DFT results

amorphous InGaZnO_x (In/Ga/Zn molar ratio 1/2/1), O atom (bonded to 3 Ga at 1.86 to 1.89 Å), defect-free, quenched sample 5 by LAK on r2SCAN geometries (remark: such values missed their lab check; a learned potential made the glass) => electric quadrupole coupling constant C_Q of the O-17 nucleus 5.28 MHz
amorphous ternary oxide containing indium and gallium in a mole ratio of 2 to 1, O atom (bonded to 2 In and 2 Ga; 3.51 Å from the defect) at an O vacancy (charge 0; the missing O was bonded to 4 In; nearest metals In at 1.8 Å, In at 1.9 Å, In at 2.4 Å, In at 2.5 Å and Ga at 3.5 Å) by HSE06 on r2SCAN geometries (remark: such values missed their lab check; a learned potential made the glass; the sign means little, as η is near 1) => electric quadrupole coupling constant C_Q of the O-17 nucleus -2.97 MHz
amorphous In-Ga-Zn oxide (In:Ga:Zn = 1:1:4), O atom (bonded to 1 Ga and 2 Zn; 2.70 Å from the defect) at an O vacancy holding one H (charge -1; as H on metal; the missing O was bonded to 1 In and 2 Zn; nearest metals Zn at 1.6 Å, Zn at 1.8 Å, In at 1.8 Å, In at 2.8 Å and Zn at 2.8 Å) by HSE06 on r2SCAN geometries (remark: such values missed their lab check; a learned potential made the glass; metals trap two of the electrons, and in HSE06 such forms are almost never as stable as charge +1) => electric quadrupole coupling constant C_Q of the O-17 nucleus 5.13 MHz
amorphous ternary oxide containing gallium and zinc in a mole ratio of 5 to 1, O atom (neighbours Ga at 1.83 Å (which has 4 O), Ga at 1.89 Å (5 O), Ga at 1.93 Å (3 O); 3.0 Å from the defect) at an O vacancy (charge 0; the missing O was bonded to 3 Ga; nearest metals Ga at 1.5 Å, Ga at 1.6 Å, Ga at 2.3 Å, Ga at 3.4 Å and Ga at 3.4 Å) by HSE06 on r2SCAN geometries (remark: such values missed their lab check; a learned potential made the glass) => electric quadrupole coupling constant C_Q of the O-17 nucleus 4.93 MHz, asymmetry parameter η of the electric field gradient tensor 0.26
amorphous ternary oxide containing gallium and zinc in a mole ratio of 1 to 1, O atom (bonded to 3 Ga at 1.87 to 1.89 Å), defect-free, quenched sample 6 by LAK on r2SCAN geometries (remark: such values missed their lab check; a learned potential made the glass) => electric quadrupole coupling constant C_Q of the O-17 nucleus 5.01 MHz
amorphous ternary oxide containing gallium and zinc in a mole ratio of 2 to 1, O atom (bonded to 2 Ga and 1 Zn at 1.82 to 1.97 Å), defect-free, quenched sample 4 by LAK on r2SCAN geometries (remark: such values missed their lab check; a learned potential made the glass) => electric quadrupole coupling constant C_Q of the O-17 nucleus 5.62 MHz
amorphous In-Ga oxide (In:Ga = 1:2), O atom (neighbours Ga at 1.87 Å (which has 4 O), Ga at 1.89 Å (4 O), Ga at 1.93 Å (4 O); 1.67 Å from the defect) at an O vacancy (charge +2; the missing O was bonded to 1 In and 2 Ga; nearest metals Ga at 2.0 Å, Ga at 2.1 Å, In at 2.2 Å, Ga at 3.3 Å and Ga at 3.5 Å) by r2SCAN (remark: such values missed their lab check; a learned potential made the glass) => electric quadrupole coupling constant C_Q of the O-17 nucleus 5.96 MHz, asymmetry parameter η of the electric field gradient tensor 0.36
amorphous InGaZnO_x (In/Ga/Zn molar ratio 3/2/1), O atom (bonded to 3 In; 3.17 Å from the defect) at an O vacancy holding one H (charge -1; as H on metal; the missing O was bonded to 2 In, 1 Ga and 1 Zn; nearest metals Ga at 2.1 Å, In at 2.1 Å, Zn at 2.5 Å, In at 2.5 Å and In at 3.6 Å) by HSE06 on r2SCAN geometries (remark: such values missed their lab check; a learned potential made the glass; metals trap two of the electrons, and in HSE06 such forms are almost never as stable as charge +1; includes a lasting rearrangement of the glass) => electric quadrupole coupling constant C_Q of the O-17 nucleus 4.73 MHz
amorphous ternary oxide containing indium and gallium in a mole ratio of 1 to 5, O atom (bonded to 3 Ga; 1.97 Å from the defect) at an O vacancy (charge +2; the missing O was bonded to 3 Ga; nearest metals Ga at 1.8 Å, Ga at 2.0 Å, Ga at 2.3 Å, Ga at 2.5 Å and Ga at 3.2 Å) by HSE06 on r2SCAN geometries (remark: such values missed their lab check; a learned potential made the glass; includes a lasting rearrangement of the glass) => electric quadrupole coupling constant C_Q of the O-17 nucleus -4.28 MHz
amorphous In-Ga-Zn oxide (In:Ga:Zn = 2:3:1), O atom (bonded to 2 In and 1 Ga at 1.84 to 2.18 Å), defect-free, quenched sample 8 by LAK on r2SCAN geometries (remark: such values missed their lab check; a learned potential made the glass) => electric quadrupole coupling constant C_Q of the O-17 nucleus 4.52 MHz
amorphous ternary oxide containing indium and zinc in a mole ratio of 1 to 2, O atom (bonded to 4 Zn; 2.85 Å from the defect) at two interstitial H from a split H2 (charge 0; as one H on metal and a hydroxyl; the metals nearest to either H are Zn at 1.6 Å, Zn at 2.4 Å, Zn at 2.4 Å, Zn at 2.5 Å and In at 2.6 Å) by r2SCAN (remark: such values missed their lab check; a learned potential made the glass) => electric quadrupole coupling constant C_Q of the O-17 nucleus -2.63 MHz, asymmetry parameter η of the electric field gradient tensor 0.64
In2O3 in the amorphous phase, O atom (bonded to 3 In; to 4 In without the defect; 3.61 Å from the defect) at an O vacancy holding one H (charge +1; as H on metal; the missing O was bonded to 3 In; nearest metals In at 2.1 Å, In at 2.2 Å, In at 2.3 Å, In at 3.1 Å and In at 3.2 Å) by LAK on r2SCAN geometries (remark: such values missed their lab check; a learned potential made the glass) => electric quadrupole coupling constant C_Q of the O-17 nucleus -2.98 MHz
a-InGaZnO4 (low density, 4.75 g/cc), O atom (bonded to 1 In, 1 Ga and 1 Zn; 3.31 Å from the defect) at an O vacancy with one H 4.3 Å away (charge +1; as H on metal; the missing O was bonded to 2 In and 1 Ga; the metals nearest to the vacant site are Ga at 1.9 Å, In at 2.4 Å, In at 2.9 Å, Zn at 3.3 Å and Zn at 4.0 Å) by LAK on r2SCAN geometries (remark: such values missed their lab check; a learned potential made the glass) => electric quadrupole coupling constant C_Q of the O-17 nucleus 5.26 MHz
amorphous ternary oxide containing indium and zinc in a mole ratio of 2 to 1, O atom (neighbours In at 2.03 Å (which has 4 O), In at 2.05 Å (4 O), In at 2.17 Å (6 O); 2.59 Å from the defect) at an O vacancy (charge +2; the missing O was bonded to 4 In; nearest metals In at 2.4 Å, In at 2.5 Å, In at 2.5 Å, In at 2.7 Å and Zn at 3.5 Å) by r2SCAN (remark: such values missed their lab check; a learned potential made the glass) => electric quadrupole coupling constant C_Q of the O-17 nucleus 3.74 MHz, asymmetry parameter η of the electric field gradient tensor 0.13
amorphous In-Ga-Zn oxide (In:Ga:Zn = 1:1:2), O atom (bonded to 1 In, 1 Ga and 1 Zn at 1.80 to 2.12 Å), defect-free, quenched sample 7 by r2SCAN with semicore states (remark: such values missed their lab check; a learned potential made the glass) => electric quadrupole coupling constant C_Q of the O-17 nucleus 5.18 MHz
amorphous InGaZnO_x (In/Ga/Zn molar ratio 2/1/3), O atom (bonded to 2 In, 1 Ga and 1 Zn; 2.77 Å from the defect) at an O vacancy (charge 0; the missing O was bonded to 2 In and 1 Zn; nearest metals Zn at 1.3 Å, In at 2.1 Å, In at 2.2 Å, Ga at 2.9 Å and Ga at 3.0 Å) by r2SCAN (remark: such values missed their lab check; a learned potential made the glass; the sign means little, as η is near 1) => electric quadrupole coupling constant C_Q of the O-17 nucleus 3.35 MHz, asymmetry parameter η of the electric field gradient tensor 0.93